Computed values

Li₂VSeS (Cmm2) (SL with (m, n) = (2, 2)) was studied in DFT (PBEsol), where its volume equals 18.2 Å³ per atom.
Within r2SCAN meta-GGA, Y2Ag2MgSn (P3m1) (2 + 2 superlattice) is found to have a density of states within about 0.4 eV of the Fermi level of 0.666 states/eV per atom.
A 2D form of ScSbTe₃ (parallel bilayer, Te-on-Sb stacking) was studied in r2SCAN+rVV10 (remark: doubtful), where its electron affinity equals 3.48 eV.
Within HSE06 hybrid DFT, GaAlNAs (P3m1) is found to have a calculated band gap of 0.00 eV.